At the ωB97X-D3(BJ) level, the gas-phase reaction CH3C(O)OH + SiH(OSiH3)3 → H2 + Si(OSiH3)3(OC(O)(CH3)) (second reactant: a molecular model of a hydride; surface modeled: silica) shows a H-H distance (new bond in the first product) of 0.76 Å, a H-H Mayer bond order (new bond in the first product) of 1.00, a r_Si–O (new bond in product 2) of 1.68 angstrom, a MBO(Si–O) for the new bond in the second product of 1.11 and a partial atomic charge (Hirshfeld) of the reaction-center Si in product 2 of 0.62 e.
At the harmonic transition-state theory on r2SCAN+rVV10//rev-vdW-DF2 level, scission of surface-bound Al(C2H5)F2 into surface-bound AlF2 and C2H5 on the Al/Ir termination of IrAl(110) (remark: the same calculation in rev-vdW-DF2 missed its lab check on barriers; the saddle has no imaginary mode on a rigid slab; an earlier saddle may be higher) shows a log10 of the forward rate constant in s⁻¹ at 200 °C of 11.7, a log10 of the forward rate constant in s⁻¹ at 300 °C of 11.8, a log10 of the forward rate constant in s⁻¹ at 400 °C of 11.9, a log10(k_rev/s⁻¹) at 300 °C, per site at unit coverages of 9.3 and a log10 of the reaction probability per gas-surface collision at 300 °C of 0.0.
According to r²SCAN, wurtzite GaN with Zn on 16.7% of the cation sites and Hf on 16.7% of the cation sites ((0001) film at -2% biaxial strain, one quasi-random Ga32Zn8Hf8N48 cell, single domain) (remark: not checked against measurements) has a 33 component of the piezoelectric stress tensor e of 0.86 C m⁻², a 31 component of the piezoelectric stress tensor e of -0.62 C m⁻², a 15 component of the piezoelectric stress tensor e of -0.36 C m⁻² and an effective piezoelectric stress coefficient e31,f of a clamped film of -0.94 C m⁻².
According to ωB97M-V/C-PCM//B3LYP-D4, the aqueous cleavage of the Si-O bond of Si(OH)2(O⁻)-OSiH3 (a cluster model of SiO2 in an alkali) by OH⁻ (3 further explicit waters, etchant at 1 mol/L, associative path) (remark: this method missed its lab check; continuum solvation is poor at so high a charge) has a ΔG of the reactant complex vs. separated reactants (25 °C) of -3.1 kJ mol⁻¹, a G(TS1) − G(separated reactants) for Si–O formation at 25 °C of 50.1 kJ mol⁻¹, a Gibbs free energy of the intermediate (adduct) relative to the separated reactants at 25 °C of 32.2 kJ mol⁻¹, a free energy of the second transition state (Si–O bond breaking) relative to the isolated reactants at 25 °C of 36.8 kJ mol⁻¹ and a ΔG(separated reactants → product complex) at 25 °C of -17.1 kJ mol⁻¹.
At the ωB97M-V/SMD//B3LYP-D4 level, the aqueous cleavage of the Ge-O bond of Ge(OH)3-OSiH3 (a cluster model of SiGe's oxide) by Cl⁻ (3 further explicit waters, etchant at 1 mol/L, associative path) (remark: this method missed its lab check; the change with temperature is unreliable) shows a Gibbs free energy of activation ΔG‡ at 80 °C for the greatest climb from the reactants or any previously reached minimum of 91.3 kJ mol⁻¹ and a log10(k_Eyring/s⁻¹) per bond at 80 °C with 1 mol/L etchant of -0.6.
According to r2SCAN with a full core hole, an O atom (neighbours Zn at 1.89 Å (which has 4 O), In at 2.06 Å (6 O), In at 2.11 Å (5 O)) in amorphous phase of In-Ga-Zn-O with 3:1:2 cation stoichiometry (quenched structure 1, no defects, broadening of 1 eV, energy axis shifted so the ZnO peak matches experiment) (remark: not checked against measurements; a learned potential made the glass) has a X-ray absorption cross-section σ at O K-edge peak 1 of 2 of 0.71 Mb and an absolute height of the 2nd of 2 peaks in the oxygen K-edge absorption spectrum of 0.94 Mb.
At the CCSD(T)//ωB97X-D3(BJ) level, the gas-phase dissociative electron attachment e⁻ + c-C6H12 → C6H11 (SMILES [CH]1CCCCC1) + H⁻ (parent molecule: cyclohexane) (remark: not checked against measurements) shows a 0 K thermochemical threshold energy of 3.47 eV.
According to LC-ωPBE-D3(BJ)/SMD//B3LYP-D4, the reaction between CH3COOH and Si(OH)4 in aqueous solution giving Si(OH)3(OC(O)(CH3)) and H2O (in pure water, 1 M undissociated molecules, continuum solvation only) (remark: checked against only a few measurements) has a ΔG_rxn at 25 °C of 24.1 kJ mol⁻¹.
According to optB88-vdW//r2SCAN+rVV10, the reaction O-H* + HfCl4 → O-HfCl3* + HCl at a full inhibitor layer of acetylacetone (enol) (bound by Hacac + OH* → C5H7O2* + H2O; 2.8 per nm²) on Cu2O(100) with 5.6 bridging OH/nm² (model of native copper oxide) (supercell area of 1.43 nm²) (remark: not checked against measurements) has a transition-state level, with the zero of energy at the separated reactants of 0.65 eV, a barrier height measured from the adsorbed state of 1.10 eV, an ETS(inhibited) − ETS(uninhibited), each at its best site of 1.33 eV, a reaction energy from the separated reactants to the adsorbed products of 0.51 eV and an overall reaction energy, separated reactants to separated products of 0.07 eV.
At the ωB97M-V//r2SCAN+rVV10 level, the reaction O-H* + TiCl4 → O-TiCl3* + HCl (first ligand exchange) on hydroxylated anatase TiO2(001) with 4.7×10¹⁴ cm⁻² terminal OH groups (surface supercell of 1.28 nm²) (remark: not checked against measurements) shows an energy of the separated products relative to the separated reactants, at the best site found of -0.60 eV.
At the ωB97X-D3(BJ) level, gaseous ZrF3Cl (name: chlorotrifluorozirconium) shows a Zr Hirshfeld charge of 0.96 e, a Hirshfeld net atomic charge on each fluorine of -0.26 e and a Cl Hirshfeld charge of -0.19 e.
At the RPBE level, S substituting for Ru at the metastable form of the coincidence interface of RuAl(110) with O-terminated α-quartz SiO2(0001) (one solute per 1.26 nm² of interface, lattice-matched at 10:6 surface cells with a 0° twist, mismatch strain of 1.1% and -1% taken up by SiO2) (remark: the same calculation in r2SCAN missed its lab check; an idealized interface, with no sites tried inside the SiO2; the partner has distorted; the clean interface may be only metastable; a lower, rearranged form isn't counted; the host has moments that may be an artifact; the interface was relaxed in a higher electronic state; the conductor would break within itself first; the fracture surfaces are metastable; the bare oxygen-rich face may have a lower form) shows a solute-induced change in the work of separation per solute atom in the Rice-Wang model, solute on the RuAl side after fracture (negative = embrittling) of 0.03 eV.
According to r2SCAN+rVV10, the band of the symmetric Ru-C stretch of CH bonded to two C and Ru (one mode per cell) at the reacting site after the step O-H* + RuCp2 → O-Ru(C5H5)* + CpH on α-cristobalite SiO2(101) with 4.9 single silanols per nm² (1.6 nm² cell) (remark: such values missed their lab check in r2SCAN+rVV10; the product may have lower forms; less sure, as it couples to atoms that were held) has an ω_harm of 433 cm^-1 and a harmonic wavenumber with deuterium substituted for hydrogen of 407 cm^-1.
According to ωB97X-D3(BJ), the gas-phase ligand-exchange reaction Ga(CH3)3 + Al(C2H5)3 → Ga(C2H5)(CH3)2 + Al(C2H5)2(CH3) has a Ga–C internuclear separation for the new bond in the first-listed product of 1.98 angstrom, a Ga-C Mayer BO (bond formed, product 1) of 0.99, a first product's Hirshfeld charge on gallium of 0.51 e, a r_Al–C (new bond in product 2) of 1.96 angstrom, a MBO(Al–C) for the new bond in the second product of 1.08 and a Hirshfeld partial charge q(Al) in the second product of 0.58 e.
At the HSE06 on r2SCAN+rVV10 geometries level, calcium-doped ZrO2, monoclinic P21/c polymorph, 3.12% cation-site substitution, 1.56% of O sites vacant as compensation (σ = 0, single SQS configuration, Zr31CaO63) (remark: not checked against measurements) shows a calculated E_gap (counting any defect levels) of 5.19 eV.
According to LDA, a parallel bilayer of HfSe2 on ZrSe2 in AbC AbC stacking (sites lettered from the bottom, anions in capitals, strained to a common lattice) (remark: not checked against measurements; rough, as the gap is nearly or fully closed) has a vacuum-aligned VBM (upper-side vacuum) of -5.543 eV and a conduction band edge Ec relative to the vacuum level on the upper side of -5.407 eV.